Computed values

Compound; System; Theory; Remark; Initial-state contribution to the Zn 1s binding energy shift from the average over Zn atoms in the defect-free film [eV]; Zn 1s binding energy shift in the initial-state approximation, relative to the same atom without the defect [eV]
non-crystalline InGaZnO4 formed by cooling at 3 kelvin per picosecond; "Zn atom (neighbours O at 1.93, 2.01 and 2.11 Å; H at 1.78 Å; nearest metal Ga at 2.79 Å; 1.66 Å from the defect) at an O vacancy holding one H (charge -1; as H on metal; the missing O was bonded to 2 In, 1 Ga and 1 Zn; nearest metals Zn at 1.7 Å, Ga at 1.7 Å, In at 2.0 Å, In at 2.3 Å and Zn at 3.2 Å)"; DFT (r2SCAN); "not checked against measurements; a learned potential made the glass; it may ionize in a larger cell; metals trap two of the electrons, and in HSE06 such forms are almost never as stable as charge +1; without the cell's charged background, about 0.2 eV higher per unit of positive charge; with the core hole its sign may differ"; 0.89; 0.78